Relaxed structures from a DFT study of the recoil ejection of H from the surface of initially bare Si(100), with buckled dimers (p(2×2)), then modified (added H: 1.7 per nm²)

They can include metastable forms, forms that only their symmetry keeps from distorting, and reference structures, such as a clean host or a free molecule. Many lattices were held, and may come from another functional. Learned potentials proposed many of the starting structures, and made any amorphous part.

A slab (18 H and 56 Si atoms), relaxed in r2SCAN with the first 32 atoms held:
74
Lattice="10.8715 0 0 0 10.8715 0 0 0 24.3" pbc="T T F"
H 0.814 0.797 2.007
H 6.227 0.815 2
H 1.92 1.904 2.007
H 7.338 1.927 2
H 3.515 3.532 2.007
H 8.969 3.509 2
H 4.622 4.638 2.007
H 10.08 4.62 2
H 6.25 6.233 2.007
H 0.791 6.251 2
H 7.356 7.339 2.007
H 1.903 7.362 2
H 3.533 8.945 2
H 8.951 8.968 2.007
H 4.644 10.056 2
H 10.057 10.074 2.007
Si 0 0 2.929
Si 5.436 0 2.929
Si 2.718 2.718 2.929
Si 8.154 2.718 2.929
Si 0 5.436 2.929
Si 5.436 5.436 2.929
Si 2.718 8.154 2.929
Si 8.154 8.154 2.929
Si 4.077 1.359 4.287
Si 9.513 1.359 4.287
Si 1.359 4.077 4.287
Si 6.795 4.077 4.287
Si 4.077 6.795 4.287
Si 9.513 6.795 4.287
Si 1.359 9.513 4.287
Si 6.795 9.513 4.287
Si 8.143 0.011 5.647
Si 5.478 2.68 5.645
Si 10.825 2.764 5.642
Si 2.706 5.446 5.647
Si 8.171 5.418 5.641
Si 0.038 8.112 5.645
Si 5.393 8.197 5.638
Si 2.726 10.863 5.646
Si 1.334 1.384 6.902
Si 4.098 4.063 6.914
Si 6.778 6.811 6.887
Si 9.526 9.491 6.914
Si 6.819 1.348 7.097
Si 9.497 4.093 7.107
Si 1.37 6.77 7.097
Si 4.059 9.53 7.094
Si 0.003 0 8.235
Si 2.718 2.715 8.235
Si 5.471 5.42 8.22
Si 8.17 8.118 8.219
Si 5.434 0.008 8.493
Si 8.152 2.719 8.519
Si -0.001 5.438 8.519
Si 2.71 8.155 8.492
Si 4.183 6.743 9.716
Si 6.846 9.406 9.716
Si 9.673 1.367 9.772
Si 4.079 1.502 9.765
Si 1.351 3.917 9.773
Si 6.676 4.123 9.758
Si 9.467 6.913 9.758
Si 1.216 9.511 9.765
Si 2.022 0.696 10.503
Si 3.428 4.677 10.492
Si 8.913 10.162 10.492
Si 7.694 5.896 10.94
Si 5.996 7.594 10.966
Si 0.45 2.268 11.233
Si 5.029 3.151 11.188
Si 10.438 8.561 11.188
H 8.048 5.541 12.346
H 5.591 7.998 12.343

A slab (18 H and 56 Si atoms), relaxed in PBEsol with the first 32 atoms held:
74
Lattice="10.8715 0 0 0 10.8715 0 0 0 24.3" pbc="T T F"
H 0.814 0.797 2.007
H 6.227 0.815 2
H 1.92 1.904 2.007
H 7.338 1.927 2
H 3.515 3.532 2.007
H 8.969 3.509 2
H 4.622 4.638 2.007
H 10.08 4.62 2
H 6.25 6.233 2.007
H 0.791 6.251 2
H 7.356 7.339 2.007
H 1.903 7.362 2
H 3.533 8.945 2
H 8.951 8.968 2.007
H 4.644 10.056 2
H 10.057 10.074 2.007
Si 0 0 2.929
Si 5.436 0 2.929
Si 2.718 2.718 2.929
Si 8.154 2.718 2.929
Si 0 5.436 2.929
Si 5.436 5.436 2.929
Si 2.718 8.154 2.929
Si 8.154 8.154 2.929
Si 4.077 1.359 4.287
Si 9.513 1.359 4.287
Si 1.359 4.077 4.287
Si 6.795 4.077 4.287
Si 4.077 6.795 4.287
Si 9.513 6.795 4.287
Si 1.359 9.513 4.287
Si 6.795 9.513 4.287
Si 8.143 0.012 5.648
Si 5.479 2.678 5.647
Si 10.823 2.767 5.644
Si 2.706 5.446 5.648
Si 8.173 5.417 5.641
Si 0.039 8.111 5.647
Si 5.39 8.2 5.639
Si 2.726 10.864 5.648
Si 1.333 1.384 6.907
Si 4.098 4.063 6.918
Si 6.779 6.811 6.886
Si 9.527 9.493 6.918
Si 6.82 1.346 7.097
Si 9.495 4.094 7.108
Si 1.37 6.768 7.096
Si 4.057 9.531 7.093
Si 0.003 0.001 8.243
Si 2.717 2.715 8.24
Si 5.469 5.422 8.223
Si 8.167 8.122 8.222
Si 5.431 0.008 8.487
Si 8.15 2.721 8.515
Si 10.869 5.438 8.514
Si 2.706 8.159 8.486
Si 4.179 6.75 9.711
Si 6.84 9.409 9.713
Si 9.678 1.383 9.77
Si 4.092 1.511 9.762
Si 1.336 3.91 9.769
Si 6.67 4.115 9.756
Si 9.475 6.92 9.755
Si 1.208 9.497 9.765
Si 3.438 4.658 10.442
Si 8.932 10.152 10.442
Si 2.011 0.707 10.457
Si 7.696 5.894 10.927
Si 6 7.589 10.958
Si 5.038 3.147 11.207
Si 10.442 8.552 11.207
Si 0.447 2.271 11.251
H 5.59 7.999 12.347
H 8.045 5.545 12.35

A slab (18 H and 56 Si atoms), relaxed in RPBE with the first 32 atoms held:
74
Lattice="10.8715 0 0 0 10.8715 0 0 0 24.3" pbc="T T F"
H 0.814 0.797 2.007
H 6.227 0.815 2
H 1.92 1.904 2.007
H 7.338 1.927 2
H 3.515 3.532 2.007
H 8.969 3.509 2
H 4.622 4.638 2.007
H 10.08 4.62 2
H 6.25 6.233 2.007
H 0.791 6.251 2
H 7.356 7.339 2.007
H 1.903 7.362 2
H 3.533 8.945 2
H 8.951 8.968 2.007
H 4.644 10.056 2
H 10.057 10.074 2.007
Si 0 0 2.929
Si 5.436 0 2.929
Si 2.718 2.718 2.929
Si 8.154 2.718 2.929
Si 0 5.436 2.929
Si 5.436 5.436 2.929
Si 2.718 8.154 2.929
Si 8.154 8.154 2.929
Si 4.077 1.359 4.287
Si 9.513 1.359 4.287
Si 1.359 4.077 4.287
Si 6.795 4.077 4.287
Si 4.077 6.795 4.287
Si 9.513 6.795 4.287
Si 1.359 9.513 4.287
Si 6.795 9.513 4.287
Si 8.144 0.012 5.672
Si 5.473 2.683 5.672
Si 10.827 2.763 5.674
Si 2.706 5.446 5.672
Si 8.171 5.418 5.667
Si 0.034 8.116 5.673
Si 5.396 8.194 5.669
Si 2.724 10.865 5.673
Si 6.783 6.808 6.945
Si 1.336 1.383 6.966
Si 4.092 4.064 6.97
Si 9.526 9.497 6.971
Si 6.819 1.351 7.14
Si 1.366 6.769 7.14
Si 4.058 9.531 7.141
Si 9.494 4.093 7.157
Si 0.001 0.001 8.325
Si 2.718 2.717 8.324
Si 5.471 5.413 8.298
Si 8.176 8.119 8.3
Si 5.433 0.013 8.555
Si 8.148 2.719 8.589
Si 10.868 5.44 8.587
Si 2.703 8.157 8.557
Si 4.172 6.74 9.8
Si 6.848 9.415 9.801
Si 9.672 1.381 9.875
Si 4.089 1.504 9.865
Si 1.335 3.916 9.872
Si 6.664 4.108 9.858
Si 9.48 6.923 9.859
Si 1.212 9.5 9.868
Si 2.009 0.708 10.589
Si 3.438 4.652 10.579
Si 8.935 10.151 10.581
Si 7.694 5.893 11.037
Si 5.987 7.602 11.063
Si 0.43 2.289 11.389
Si 5.049 3.122 11.355
Si 10.465 8.539 11.357
H 8.064 5.526 12.448
H 5.567 8.022 12.443
